First-principles data

## orthorhombic lithium tetrafluoroborate (space group #20)
DFT (r2SCAN) results
density: 2.01 g/cm³
energy above competing phases: 6 meV/atom
cohesive energy: 5.05 eV/atom
measured: LiBF4 (P3121): density 1.967 g/cm³

## tetragonal Au8 Y1 (space group #139)
DFT (r2SCAN) results
volume: 18.6 Å³/atom

## AgF3 (space group P6122)
r²SCANh results
volume: 14.2 Å³/atom

## tetragonal Ni1 Sb6 Ti2 (space group #87)
DFT (r2SCAN) results
net moment: 0.07 μB/atom

## K6TcAs4 (space group P63mc)
DFT (r2SCAN) results
energy of formation: -0.52 eV/atom

## orthorhombic Mn6 Na5 P6 (space group #35)
DFT (r2SCAN) results
density: 3.17 g/cm³
energy above competing phases: 33 meV/atom
cohesive energy: 3.31 eV/atom
states at Fermi level: 0.26 per eV per atom

## monoclinic B6 O11 Si1 (space group #5), compare: mixture
RPBE against the same mixture results
energy in RPBE above the mixture of its competing phases: -43 meV per atom

## 1T-VS2 (space group P-3m1)
DFT (r2SCAN) results
remark: the magnetic order is undecided
net moment: 0.33 μB/atom

## rhombohedral Al3 La2 Mg1 (space group #166)
DFT (r2SCAN) results
volume: 23.5 Å³/atom

## tellurohauchecornite (BiNi9TeS8)
DFT (r2SCAN) results
energy of formation: -0.40 eV/atom

## orthorhombic Ge1 Ti3 (space group #63)
DFT (r2SCAN) results
energy of formation: -0.46 eV/atom

## hexagonal As2 La2 Ni1 (space group #194)
DFT (r2SCAN) results
net moment: 0.00 μB/atom